Within rev-vdW-DF2, a (11-20) surface slab of GeTe (ca. 8 Å thick) is found to have a calculated VBM–CBM gap of 0.7 eV.